Simulation summary

We ran Boltzmann equation in r2SCAN, with Pd's mass set to 54.9 on pyrite-type palladium(II) fluoride (temperature: 300, mass of: Pd, mass: 54.9) (remark: without scattering by spins) and found that its mean lattice thermal conductivity at 300 K by the Boltzmann equation in r2SCAN, with one element's mass changed is 10.61 W/(m K), its lattice thermal conductivity in its best direction at 300 K by the Boltzmann equation in r2SCAN, with one element's mass changed is 10.61 W/(m K), its lattice thermal conductivity in its worst direction at 300 K by the Boltzmann equation in r2SCAN, with one element's mass changed is 10.61 W/(m K), its ratio of the best direction's lattice thermal conductivity to the worst's at 300 K by the Boltzmann equation in r2SCAN, with one element's mass changed is 1.00, its mean lattice thermal conductivity with one isotope of each element at 300 K by the Boltzmann equation in r2SCAN, with one element's mass changed is 10.71 W/(m K) and its lattice thermal conductivity along a at 300 K by the Boltzmann equation in r2SCAN, with one element's mass changed is 10.61 W/(m K).
When NaMgBrCl2 (space group Pnma) (temperature: 300, mass of: Br, mass: 35.5) is calculated with Boltzmann equation in r2SCAN, with Br's mass set to 35.5, the mean lattice thermal conductivity at 300 K by the Boltzmann equation in r2SCAN, with one element's mass changed is 1.42 W/(m K), the lattice thermal conductivity in its best direction at 300 K by the Boltzmann equation in r2SCAN, with one element's mass changed is 1.53 W/(m K), the lattice thermal conductivity in its worst direction at 300 K by the Boltzmann equation in r2SCAN, with one element's mass changed is 1.34 W/(m K), the ratio of the best direction's lattice thermal conductivity to the worst's at 300 K by the Boltzmann equation in r2SCAN, with one element's mass changed is 1.14, the mean lattice thermal conductivity with one isotope of each element at 300 K by the Boltzmann equation in r2SCAN, with one element's mass changed is 1.43 W/(m K) and the mean width of the phonons, as a share of their frequency, at 300 K by the Boltzmann equation in r2SCAN, with one element's mass changed is 5.00 %.
We ran Boltzmann equation in r2SCAN, with Rb's mass set to 39.1 on Rb2GaAlSn4 (space group Cc) (temperature: 300, mass of: Rb, mass: 39.1) and found that its mean lattice thermal conductivity at 300 K by the Boltzmann equation in r2SCAN, with one element's mass changed is 0.64 W/(m K), its lattice thermal conductivity in its best direction at 300 K by the Boltzmann equation in r2SCAN, with one element's mass changed is 0.72 W/(m K), its lattice thermal conductivity in its worst direction at 300 K by the Boltzmann equation in r2SCAN, with one element's mass changed is 0.53 W/(m K), its ratio of the best direction's lattice thermal conductivity to the worst's at 300 K by the Boltzmann equation in r2SCAN, with one element's mass changed is 1.37, its mean lattice thermal conductivity with one isotope of each element at 300 K by the Boltzmann equation in r2SCAN, with one element's mass changed is 0.64 W/(m K) and its mean width of the phonons, as a share of their frequency, at 300 K by the Boltzmann equation in r2SCAN, with one element's mass changed is 5.06 %.
When NaMgBr3 (space group Pnma) (temperature: 300, mass of: Br, mass: 35.5) is calculated with Boltzmann equation in r2SCAN, with Br's mass set to 35.5, the mean lattice thermal conductivity at 300 K by the Boltzmann equation in r2SCAN, with one element's mass changed is 0.99 W/(m K), the lattice thermal conductivity in its best direction at 300 K by the Boltzmann equation in r2SCAN, with one element's mass changed is 1.04 W/(m K), the lattice thermal conductivity in its worst direction at 300 K by the Boltzmann equation in r2SCAN, with one element's mass changed is 0.90 W/(m K), the ratio of the best direction's lattice thermal conductivity to the worst's at 300 K by the Boltzmann equation in r2SCAN, with one element's mass changed is 1.16, the mean lattice thermal conductivity with one isotope of each element at 300 K by the Boltzmann equation in r2SCAN, with one element's mass changed is 0.99 W/(m K) and the mean width of the phonons, as a share of their frequency, at 300 K by the Boltzmann equation in r2SCAN, with one element's mass changed is 7.60 %.
We ran Boltzmann equation in r2SCAN, with Al's mass set to 10.8 on lithium aluminate (space group I-42d) (temperature: 300, mass of: Al, mass: 10.8) and found that its mean lattice thermal conductivity at 300 K by the Boltzmann equation in r2SCAN, with one element's mass changed is 32.54 W/(m K), its lattice thermal conductivity in its best direction at 300 K by the Boltzmann equation in r2SCAN, with one element's mass changed is 38.57 W/(m K), its lattice thermal conductivity in its worst direction at 300 K by the Boltzmann equation in r2SCAN, with one element's mass changed is 29.53 W/(m K), its ratio of the best direction's lattice thermal conductivity to the worst's at 300 K by the Boltzmann equation in r2SCAN, with one element's mass changed is 1.31, its mean lattice thermal conductivity with one isotope of each element at 300 K by the Boltzmann equation in r2SCAN, with one element's mass changed is 33.46 W/(m K) and its mean width of the phonons, as a share of their frequency, at 300 K by the Boltzmann equation in r2SCAN, with one element's mass changed is 0.60 %.
We ran Boltzmann equation in r2SCAN, with Ge's mass set to 28 on GePN3 (space group Cc) (temperature: 300, mass of: Ge, mass: 28.0) and found that its mean lattice thermal conductivity at 300 K by the Boltzmann equation in r2SCAN, with one element's mass changed is 63.31 W/(m K), its lattice thermal conductivity in its best direction at 300 K by the Boltzmann equation in r2SCAN, with one element's mass changed is 73.15 W/(m K), its lattice thermal conductivity in its worst direction at 300 K by the Boltzmann equation in r2SCAN, with one element's mass changed is 52.72 W/(m K), its ratio of the best direction's lattice thermal conductivity to the worst's at 300 K by the Boltzmann equation in r2SCAN, with one element's mass changed is 1.39, its mean lattice thermal conductivity with one isotope of each element at 300 K by the Boltzmann equation in r2SCAN, with one element's mass changed is 64.06 W/(m K) and its mean width of the phonons, as a share of their frequency, at 300 K by the Boltzmann equation in r2SCAN, with one element's mass changed is 0.48 %.
When Be2SiAs2Te (space group I-4m2) (temperature: 300, mass of: Be, mass: 65.4) is calculated with Boltzmann equation in r2SCAN+rVV10, with Be's mass set to 65.4, the mean lattice thermal conductivity at 300 K by the Boltzmann equation in r2SCAN, with one element's mass changed is 31.60 W/(m K), the lattice thermal conductivity in its best direction at 300 K by the Boltzmann equation in r2SCAN, with one element's mass changed is 36.97 W/(m K), the lattice thermal conductivity in its worst direction at 300 K by the Boltzmann equation in r2SCAN, with one element's mass changed is 20.86 W/(m K), the ratio of the best direction's lattice thermal conductivity to the worst's at 300 K by the Boltzmann equation in r2SCAN, with one element's mass changed is 1.77, the mean lattice thermal conductivity with one isotope of each element at 300 K by the Boltzmann equation in r2SCAN, with one element's mass changed is 32.77 W/(m K) and the mean width of the phonons, as a share of their frequency, at 300 K by the Boltzmann equation in r2SCAN, with one element's mass changed is 0.32 %.
We ran Boltzmann equation in r2SCAN, with P's mass set to 14 on chalcopyrite manganese germanium diphosphide (temperature: 300, mass of: P, mass: 14.0) (remark: without scattering by spins) and found that its mean lattice thermal conductivity at 300 K by the Boltzmann equation in r2SCAN, with one element's mass changed is 18.55 W/(m K), its lattice thermal conductivity in its best direction at 300 K by the Boltzmann equation in r2SCAN, with one element's mass changed is 19.57 W/(m K), its lattice thermal conductivity in its worst direction at 300 K by the Boltzmann equation in r2SCAN, with one element's mass changed is 18.04 W/(m K), its ratio of the best direction's lattice thermal conductivity to the worst's at 300 K by the Boltzmann equation in r2SCAN, with one element's mass changed is 1.09, its mean lattice thermal conductivity with one isotope of each element at 300 K by the Boltzmann equation in r2SCAN, with one element's mass changed is 19.44 W/(m K) and its lattice thermal conductivity along a at 300 K by the Boltzmann equation in r2SCAN, with one element's mass changed is 18.04 W/(m K).
We ran Boltzmann equation in r2SCAN, with Ge's mass set to 50.4 on BeGeN2 (space group P-4m2) (temperature: 300, mass of: Ge, mass: 50.4) and found that its mean lattice thermal conductivity at 300 K by the Boltzmann equation in r2SCAN, with one element's mass changed is 140.59 W/(m K), its lattice thermal conductivity in its best direction at 300 K by the Boltzmann equation in r2SCAN, with one element's mass changed is 167.18 W/(m K), its lattice thermal conductivity in its worst direction at 300 K by the Boltzmann equation in r2SCAN, with one element's mass changed is 87.42 W/(m K), its ratio of the best direction's lattice thermal conductivity to the worst's at 300 K by the Boltzmann equation in r2SCAN, with one element's mass changed is 1.91, its mean lattice thermal conductivity with one isotope of each element at 300 K by the Boltzmann equation in r2SCAN, with one element's mass changed is 180.55 W/(m K) and its mean width of the phonons, as a share of their frequency, at 300 K by the Boltzmann equation in r2SCAN, with one element's mass changed is 0.20 %.
When CsSnBi (space group Imm2) (temperature: 300, mass of: Cs, mass: 23.0) is calculated with Boltzmann equation in r2SCAN, with Cs's mass set to 23, the mean lattice thermal conductivity at 300 K by the Boltzmann equation in r2SCAN, with one element's mass changed is 0.36 W/(m K), the lattice thermal conductivity in its best direction at 300 K by the Boltzmann equation in r2SCAN, with one element's mass changed is 0.37 W/(m K), the lattice thermal conductivity in its worst direction at 300 K by the Boltzmann equation in r2SCAN, with one element's mass changed is 0.35 W/(m K), the ratio of the best direction's lattice thermal conductivity to the worst's at 300 K by the Boltzmann equation in r2SCAN, with one element's mass changed is 1.06, the mean lattice thermal conductivity with one isotope of each element at 300 K by the Boltzmann equation in r2SCAN, with one element's mass changed is 0.36 W/(m K) and the mean width of the phonons, as a share of their frequency, at 300 K by the Boltzmann equation in r2SCAN, with one element's mass changed is 6.31 %.
When NaTmO2 (space group R-3m) (temperature: 300, mass of: Na, mass: 4.0) is calculated with Boltzmann equation in r2SCAN, with Na's mass set to 4, the mean lattice thermal conductivity at 300 K by the Boltzmann equation in r2SCAN, with one element's mass changed is 16.85 W/(m K), the lattice thermal conductivity in its best direction at 300 K by the Boltzmann equation in r2SCAN, with one element's mass changed is 22.76 W/(m K), the lattice thermal conductivity in its worst direction at 300 K by the Boltzmann equation in r2SCAN, with one element's mass changed is 5.05 W/(m K), the ratio of the best direction's lattice thermal conductivity to the worst's at 300 K by the Boltzmann equation in r2SCAN, with one element's mass changed is 4.51, the mean lattice thermal conductivity with one isotope of each element at 300 K by the Boltzmann equation in r2SCAN, with one element's mass changed is 16.86 W/(m K) and the mean width of the phonons, as a share of their frequency, at 300 K by the Boltzmann equation in r2SCAN, with one element's mass changed is 1.54 %.
When YWB4 (space group Pbam) (temperature: 300, mass of: Y, mass: 110.0) is calculated with Boltzmann equation in r2SCAN, with Y's mass set to 110, the mean lattice thermal conductivity at 300 K by the Boltzmann equation in r2SCAN, with one element's mass changed is 44.08 W/(m K), the lattice thermal conductivity in its best direction at 300 K by the Boltzmann equation in r2SCAN, with one element's mass changed is 56.83 W/(m K), the lattice thermal conductivity in its worst direction at 300 K by the Boltzmann equation in r2SCAN, with one element's mass changed is 34.87 W/(m K), the ratio of the best direction's lattice thermal conductivity to the worst's at 300 K by the Boltzmann equation in r2SCAN, with one element's mass changed is 1.63, the mean lattice thermal conductivity with one isotope of each element at 300 K by the Boltzmann equation in r2SCAN, with one element's mass changed is 46.47 W/(m K) and the mean width of the phonons, as a share of their frequency, at 300 K by the Boltzmann equation in r2SCAN, with one element's mass changed is 0.35 %.
When LaAl3O6 (space group C2/m) (temperature: 300, mass of: Al, mass: 58.9) is calculated with Boltzmann equation in r2SCAN, with Al's mass set to 58.9, the mean lattice thermal conductivity at 300 K by the Boltzmann equation in r2SCAN, with one element's mass changed is 12.78 W/(m K), the lattice thermal conductivity in its best direction at 300 K by the Boltzmann equation in r2SCAN, with one element's mass changed is 14.43 W/(m K), the lattice thermal conductivity in its worst direction at 300 K by the Boltzmann equation in r2SCAN, with one element's mass changed is 11.14 W/(m K), the ratio of the best direction's lattice thermal conductivity to the worst's at 300 K by the Boltzmann equation in r2SCAN, with one element's mass changed is 1.30, the mean lattice thermal conductivity with one isotope of each element at 300 K by the Boltzmann equation in r2SCAN, with one element's mass changed is 12.79 W/(m K) and the mean width of the phonons, as a share of their frequency, at 300 K by the Boltzmann equation in r2SCAN, with one element's mass changed is 1.40 %.
We ran Boltzmann equation in r2SCAN+rVV10, with Cd's mass set to 200.6 on Hg2CdZnS4 (space group I-42m) (temperature: 300, mass of: Cd, mass: 200.6) and found that its mean lattice thermal conductivity at 300 K by the Boltzmann equation in r2SCAN, with one element's mass changed is 0.73 W/(m K), its lattice thermal conductivity in its best direction at 300 K by the Boltzmann equation in r2SCAN, with one element's mass changed is 0.81 W/(m K), its lattice thermal conductivity in its worst direction at 300 K by the Boltzmann equation in r2SCAN, with one element's mass changed is 0.57 W/(m K), its ratio of the best direction's lattice thermal conductivity to the worst's at 300 K by the Boltzmann equation in r2SCAN, with one element's mass changed is 1.43, its mean lattice thermal conductivity with one isotope of each element at 300 K by the Boltzmann equation in r2SCAN, with one element's mass changed is 0.74 W/(m K) and its mean width of the phonons, as a share of their frequency, at 300 K by the Boltzmann equation in r2SCAN, with one element's mass changed is 4.16 %.
When BaHo2PdO5 (space group P4/mbm) (temperature: 300, mass of: Ba, mass: 226.0) is calculated with Boltzmann equation in r2SCAN, with Ba's mass set to 226, the mean lattice thermal conductivity at 300 K by the Boltzmann equation in r2SCAN, with one element's mass changed is 2.99 W/(m K), the lattice thermal conductivity in its best direction at 300 K by the Boltzmann equation in r2SCAN, with one element's mass changed is 3.63 W/(m K), the lattice thermal conductivity in its worst direction at 300 K by the Boltzmann equation in r2SCAN, with one element's mass changed is 2.68 W/(m K), the ratio of the best direction's lattice thermal conductivity to the worst's at 300 K by the Boltzmann equation in r2SCAN, with one element's mass changed is 1.36, the mean lattice thermal conductivity with one isotope of each element at 300 K by the Boltzmann equation in r2SCAN, with one element's mass changed is 3.01 W/(m K) and the mean width of the phonons, as a share of their frequency, at 300 K by the Boltzmann equation in r2SCAN, with one element's mass changed is 3.30 %.
When chalcopyrite zinc silicon nitride (temperature: 300, mass of: Si, mass: 72.6) is calculated with Boltzmann equation in r2SCAN, with Si's mass set to 72.6, the mean lattice thermal conductivity at 300 K by the Boltzmann equation in r2SCAN, with one element's mass changed is 63.61 W/(m K), the lattice thermal conductivity in its best direction at 300 K by the Boltzmann equation in r2SCAN, with one element's mass changed is 70.07 W/(m K), the lattice thermal conductivity in its worst direction at 300 K by the Boltzmann equation in r2SCAN, with one element's mass changed is 60.38 W/(m K), the ratio of the best direction's lattice thermal conductivity to the worst's at 300 K by the Boltzmann equation in r2SCAN, with one element's mass changed is 1.16, the mean lattice thermal conductivity with one isotope of each element at 300 K by the Boltzmann equation in r2SCAN, with one element's mass changed is 67.91 W/(m K) and the mean width of the phonons, as a share of their frequency, at 300 K by the Boltzmann equation in r2SCAN, with one element's mass changed is 0.71 %.
We ran Boltzmann equation in r2SCAN, with Cu's mass set to 16 on copper tantalum telluride (space group Fmm2) (temperature: 300, mass of: Cu, mass: 16.0) and found that its mean lattice thermal conductivity at 300 K by the Boltzmann equation in r2SCAN, with one element's mass changed is 3.67 W/(m K), its lattice thermal conductivity in its best direction at 300 K by the Boltzmann equation in r2SCAN, with one element's mass changed is 4.41 W/(m K), its lattice thermal conductivity in its worst direction at 300 K by the Boltzmann equation in r2SCAN, with one element's mass changed is 2.44 W/(m K), its ratio of the best direction's lattice thermal conductivity to the worst's at 300 K by the Boltzmann equation in r2SCAN, with one element's mass changed is 1.80, its mean lattice thermal conductivity with one isotope of each element at 300 K by the Boltzmann equation in r2SCAN, with one element's mass changed is 3.73 W/(m K) and its mean width of the phonons, as a share of their frequency, at 300 K by the Boltzmann equation in r2SCAN, with one element's mass changed is 2.12 %.
When breathing pyrochlore CuInCr4S8 (temperature: 300, mass of: In, mass: 63.5) is calculated with Boltzmann equation in r2SCAN, with In's mass set to 63.5 (remark: without scattering by spins), the mean lattice thermal conductivity at 300 K by the Boltzmann equation in r2SCAN, with one element's mass changed is 12.57 W/(m K), the lattice thermal conductivity in its best direction at 300 K by the Boltzmann equation in r2SCAN, with one element's mass changed is 12.57 W/(m K), the lattice thermal conductivity in its worst direction at 300 K by the Boltzmann equation in r2SCAN, with one element's mass changed is 12.57 W/(m K), the ratio of the best direction's lattice thermal conductivity to the worst's at 300 K by the Boltzmann equation in r2SCAN, with one element's mass changed is 1.00, the mean lattice thermal conductivity with one isotope of each element at 300 K by the Boltzmann equation in r2SCAN, with one element's mass changed is 12.66 W/(m K) and the lattice thermal conductivity along a at 300 K by the Boltzmann equation in r2SCAN, with one element's mass changed is 12.57 W/(m K).
When KTlCdSe3 (space group Cc) (temperature: 300, mass of: Tl, mass: 114.8) is calculated with Boltzmann equation in r2SCAN+rVV10, with Tl's mass set to 114.8, the mean lattice thermal conductivity at 300 K by the Boltzmann equation in r2SCAN, with one element's mass changed is 0.54 W/(m K), the lattice thermal conductivity in its best direction at 300 K by the Boltzmann equation in r2SCAN, with one element's mass changed is 0.65 W/(m K), the lattice thermal conductivity in its worst direction at 300 K by the Boltzmann equation in r2SCAN, with one element's mass changed is 0.31 W/(m K), the ratio of the best direction's lattice thermal conductivity to the worst's at 300 K by the Boltzmann equation in r2SCAN, with one element's mass changed is 2.07, the mean lattice thermal conductivity with one isotope of each element at 300 K by the Boltzmann equation in r2SCAN, with one element's mass changed is 0.54 W/(m K) and the mean width of the phonons, as a share of their frequency, at 300 K by the Boltzmann equation in r2SCAN, with one element's mass changed is 3.72 %.
We ran Boltzmann equation in r2SCAN, with Rh's mass set to 52 on ScRh(BO3)2 (space group R-3) (temperature: 300, mass of: Rh, mass: 52.0) and found that its mean lattice thermal conductivity at 300 K by the Boltzmann equation in r2SCAN, with one element's mass changed is 28.08 W/(m K), its lattice thermal conductivity in its best direction at 300 K by the Boltzmann equation in r2SCAN, with one element's mass changed is 30.53 W/(m K), its lattice thermal conductivity in its worst direction at 300 K by the Boltzmann equation in r2SCAN, with one element's mass changed is 23.17 W/(m K), its ratio of the best direction's lattice thermal conductivity to the worst's at 300 K by the Boltzmann equation in r2SCAN, with one element's mass changed is 1.32, its mean lattice thermal conductivity with one isotope of each element at 300 K by the Boltzmann equation in r2SCAN, with one element's mass changed is 28.30 W/(m K) and its mean width of the phonons, as a share of their frequency, at 300 K by the Boltzmann equation in r2SCAN, with one element's mass changed is 0.69 %.
We ran Boltzmann equation in r2SCAN, with Nb's mass set to 180.9 on Ca2TaNbO4F2 (space group Pma2) (temperature: 300, mass of: Nb, mass: 180.9) and found that its mean lattice thermal conductivity at 300 K by the Boltzmann equation in r2SCAN, with one element's mass changed is 14.64 W/(m K), its lattice thermal conductivity in its best direction at 300 K by the Boltzmann equation in r2SCAN, with one element's mass changed is 20.38 W/(m K), its lattice thermal conductivity in its worst direction at 300 K by the Boltzmann equation in r2SCAN, with one element's mass changed is 3.83 W/(m K), its ratio of the best direction's lattice thermal conductivity to the worst's at 300 K by the Boltzmann equation in r2SCAN, with one element's mass changed is 5.32, its mean lattice thermal conductivity with one isotope of each element at 300 K by the Boltzmann equation in r2SCAN, with one element's mass changed is 14.97 W/(m K) and its mean width of the phonons, as a share of their frequency, at 300 K by the Boltzmann equation in r2SCAN, with one element's mass changed is 0.93 %.
When wurtzite-derived Zn2PN3 (temperature: 300, mass of: P, mass: 65.4) is calculated with Boltzmann equation in r2SCAN, with P's mass set to 65.4, the mean lattice thermal conductivity at 300 K by the Boltzmann equation in r2SCAN, with one element's mass changed is 30.20 W/(m K), the lattice thermal conductivity in its best direction at 300 K by the Boltzmann equation in r2SCAN, with one element's mass changed is 33.54 W/(m K), the lattice thermal conductivity in its worst direction at 300 K by the Boltzmann equation in r2SCAN, with one element's mass changed is 28.48 W/(m K), the ratio of the best direction's lattice thermal conductivity to the worst's at 300 K by the Boltzmann equation in r2SCAN, with one element's mass changed is 1.18, the mean lattice thermal conductivity with one isotope of each element at 300 K by the Boltzmann equation in r2SCAN, with one element's mass changed is 31.28 W/(m K) and the mean width of the phonons, as a share of their frequency, at 300 K by the Boltzmann equation in r2SCAN, with one element's mass changed is 1.19 %.
When K3Ga3Sn12Ge8 (space group Pm-3n) (temperature: 300, mass of: K, mass: 30.0) is calculated with Boltzmann equation in r2SCAN, with K's mass set to 30, the mean lattice thermal conductivity at 300 K by the Boltzmann equation in r2SCAN, with one element's mass changed is 1.37 W/(m K), the lattice thermal conductivity in its best direction at 300 K by the Boltzmann equation in r2SCAN, with one element's mass changed is 1.37 W/(m K), the lattice thermal conductivity in its worst direction at 300 K by the Boltzmann equation in r2SCAN, with one element's mass changed is 1.37 W/(m K), the ratio of the best direction's lattice thermal conductivity to the worst's at 300 K by the Boltzmann equation in r2SCAN, with one element's mass changed is 1.00, the mean lattice thermal conductivity with one isotope of each element at 300 K by the Boltzmann equation in r2SCAN, with one element's mass changed is 1.38 W/(m K) and the mean width of the phonons, as a share of their frequency, at 300 K by the Boltzmann equation in r2SCAN, with one element's mass changed is 3.75 %.
When LuZnAlC2 (space group P3m1) (temperature: 300, mass of: C, mass: 3.0) is calculated with Boltzmann equation in r2SCAN, with C's mass set to 3, the mean lattice thermal conductivity at 300 K by the Boltzmann equation in r2SCAN, with one element's mass changed is 21.82 W/(m K), the lattice thermal conductivity in its best direction at 300 K by the Boltzmann equation in r2SCAN, with one element's mass changed is 24.22 W/(m K), the lattice thermal conductivity in its worst direction at 300 K by the Boltzmann equation in r2SCAN, with one element's mass changed is 17.01 W/(m K), the ratio of the best direction's lattice thermal conductivity to the worst's at 300 K by the Boltzmann equation in r2SCAN, with one element's mass changed is 1.42, the mean lattice thermal conductivity with one isotope of each element at 300 K by the Boltzmann equation in r2SCAN, with one element's mass changed is 22.79 W/(m K) and the mean width of the phonons, as a share of their frequency, at 300 K by the Boltzmann equation in r2SCAN, with one element's mass changed is 0.72 %.
We ran Boltzmann equation in r2SCAN, with Al's mass set to 121.8 on AlSbO4 (space group Cmmm) (temperature: 300, mass of: Al, mass: 121.8) and found that its mean lattice thermal conductivity at 300 K by the Boltzmann equation in r2SCAN, with one element's mass changed is 37.21 W/(m K), its lattice thermal conductivity in its best direction at 300 K by the Boltzmann equation in r2SCAN, with one element's mass changed is 46.51 W/(m K), its lattice thermal conductivity in its worst direction at 300 K by the Boltzmann equation in r2SCAN, with one element's mass changed is 25.31 W/(m K), its ratio of the best direction's lattice thermal conductivity to the worst's at 300 K by the Boltzmann equation in r2SCAN, with one element's mass changed is 1.84, its mean lattice thermal conductivity with one isotope of each element at 300 K by the Boltzmann equation in r2SCAN, with one element's mass changed is 37.42 W/(m K) and its mean width of the phonons, as a share of their frequency, at 300 K by the Boltzmann equation in r2SCAN, with one element's mass changed is 0.77 %.
We ran Boltzmann equation in r2SCAN, with Mn's mass set to 65.4 on Zn2MnO3 (space group Cmc21) (temperature: 300, mass of: Mn, mass: 65.4) (remark: without scattering by spins) and found that its mean lattice thermal conductivity at 300 K by the Boltzmann equation in r2SCAN, with one element's mass changed is 17.43 W/(m K), its lattice thermal conductivity in its best direction at 300 K by the Boltzmann equation in r2SCAN, with one element's mass changed is 20.56 W/(m K), its lattice thermal conductivity in its worst direction at 300 K by the Boltzmann equation in r2SCAN, with one element's mass changed is 15.59 W/(m K), its ratio of the best direction's lattice thermal conductivity to the worst's at 300 K by the Boltzmann equation in r2SCAN, with one element's mass changed is 1.32, its mean lattice thermal conductivity with one isotope of each element at 300 K by the Boltzmann equation in r2SCAN, with one element's mass changed is 18.09 W/(m K) and its lattice thermal conductivity along a at 300 K by the Boltzmann equation in r2SCAN, with one element's mass changed is 16.14 W/(m K).
When CuHg2GaS4 (space group I-42m) (temperature: 300, mass of: Ga, mass: 114.8) is calculated with Boltzmann equation in r2SCAN, with Ga's mass set to 114.8, the mean lattice thermal conductivity at 300 K by the Boltzmann equation in r2SCAN, with one element's mass changed is 1.24 W/(m K), the lattice thermal conductivity in its best direction at 300 K by the Boltzmann equation in r2SCAN, with one element's mass changed is 1.49 W/(m K), the lattice thermal conductivity in its worst direction at 300 K by the Boltzmann equation in r2SCAN, with one element's mass changed is 0.73 W/(m K), the ratio of the best direction's lattice thermal conductivity to the worst's at 300 K by the Boltzmann equation in r2SCAN, with one element's mass changed is 2.05, the mean lattice thermal conductivity with one isotope of each element at 300 K by the Boltzmann equation in r2SCAN, with one element's mass changed is 1.24 W/(m K) and the mean width of the phonons, as a share of their frequency, at 300 K by the Boltzmann equation in r2SCAN, with one element's mass changed is 4.80 %.
We ran Boltzmann equation in r2SCAN, with Ta's mass set to 45 on tantalum borate (space group I41/amd) (temperature: 300, mass of: Ta, mass: 45.0) and found that its mean lattice thermal conductivity at 300 K by the Boltzmann equation in r2SCAN, with one element's mass changed is 58.17 W/(m K), its lattice thermal conductivity in its best direction at 300 K by the Boltzmann equation in r2SCAN, with one element's mass changed is 72.22 W/(m K), its lattice thermal conductivity in its worst direction at 300 K by the Boltzmann equation in r2SCAN, with one element's mass changed is 51.14 W/(m K), its ratio of the best direction's lattice thermal conductivity to the worst's at 300 K by the Boltzmann equation in r2SCAN, with one element's mass changed is 1.41, its mean lattice thermal conductivity with one isotope of each element at 300 K by the Boltzmann equation in r2SCAN, with one element's mass changed is 58.55 W/(m K) and its mean width of the phonons, as a share of their frequency, at 300 K by the Boltzmann equation in r2SCAN, with one element's mass changed is 0.52 %.
When Ag2InIrO4 (space group P-31m) (temperature: 300, grain: 50, mass of: In, mass: 27.0) is calculated with Boltzmann equation in r2SCAN, with In's mass set to 27, the mean lattice thermal conductivity at 300 K by the Boltzmann equation in r2SCAN, with one element's mass changed is 16.32 W/(m K), the lattice thermal conductivity in its best direction at 300 K by the Boltzmann equation in r2SCAN, with one element's mass changed is 18.99 W/(m K), the lattice thermal conductivity in its worst direction at 300 K by the Boltzmann equation in r2SCAN, with one element's mass changed is 10.99 W/(m K), the ratio of the best direction's lattice thermal conductivity to the worst's at 300 K by the Boltzmann equation in r2SCAN, with one element's mass changed is 1.73, the mean lattice thermal conductivity with one isotope of each element at 300 K by the Boltzmann equation in r2SCAN, with one element's mass changed is 16.41 W/(m K) and the mean width of the phonons, as a share of their frequency, at 300 K by the Boltzmann equation in r2SCAN, with one element's mass changed is 2.23 %.
We ran Boltzmann equation in r2SCAN, with Be's mass set to 24.3 on Be2SiO4 (space group I-42d) (temperature: 300, mass of: Be, mass: 24.3) and found that its mean lattice thermal conductivity at 300 K by the Boltzmann equation in r2SCAN, with one element's mass changed is 53.96 W/(m K), its lattice thermal conductivity in its best direction at 300 K by the Boltzmann equation in r2SCAN, with one element's mass changed is 54.86 W/(m K), its lattice thermal conductivity in its worst direction at 300 K by the Boltzmann equation in r2SCAN, with one element's mass changed is 52.17 W/(m K), its ratio of the best direction's lattice thermal conductivity to the worst's at 300 K by the Boltzmann equation in r2SCAN, with one element's mass changed is 1.05, its mean lattice thermal conductivity with one isotope of each element at 300 K by the Boltzmann equation in r2SCAN, with one element's mass changed is 54.18 W/(m K) and its mean width of the phonons, as a share of their frequency, at 300 K by the Boltzmann equation in r2SCAN, with one element's mass changed is 0.47 %.
We ran Boltzmann equation in r2SCAN, with Hg's mass set to 112.4 on HgZn2Sb3 (space group P21/c) (temperature: 300, mass of: Hg, mass: 112.4) and found that its mean lattice thermal conductivity at 300 K by the Boltzmann equation in r2SCAN, with one element's mass changed is 1.04 W/(m K), its lattice thermal conductivity in its best direction at 300 K by the Boltzmann equation in r2SCAN, with one element's mass changed is 1.30 W/(m K), its lattice thermal conductivity in its worst direction at 300 K by the Boltzmann equation in r2SCAN, with one element's mass changed is 0.72 W/(m K), its ratio of the best direction's lattice thermal conductivity to the worst's at 300 K by the Boltzmann equation in r2SCAN, with one element's mass changed is 1.80, its mean lattice thermal conductivity with one isotope of each element at 300 K by the Boltzmann equation in r2SCAN, with one element's mass changed is 1.04 W/(m K) and its mean width of the phonons, as a share of their frequency, at 300 K by the Boltzmann equation in r2SCAN, with one element's mass changed is 5.95 %.
We ran Boltzmann equation in r2SCAN, with Zn's mass set to 9 on ZnBe3Te4 (space group P-43m) (temperature: 300, mass of: Zn, mass: 9.0) and found that its mean lattice thermal conductivity at 300 K by the Boltzmann equation in r2SCAN, with one element's mass changed is 39.39 W/(m K), its lattice thermal conductivity in its best direction at 300 K by the Boltzmann equation in r2SCAN, with one element's mass changed is 39.39 W/(m K), its lattice thermal conductivity in its worst direction at 300 K by the Boltzmann equation in r2SCAN, with one element's mass changed is 39.39 W/(m K), its ratio of the best direction's lattice thermal conductivity to the worst's at 300 K by the Boltzmann equation in r2SCAN, with one element's mass changed is 1.00, its mean lattice thermal conductivity with one isotope of each element at 300 K by the Boltzmann equation in r2SCAN, with one element's mass changed is 53.40 W/(m K) and its mean width of the phonons, as a share of their frequency, at 300 K by the Boltzmann equation in r2SCAN, with one element's mass changed is 0.40 %.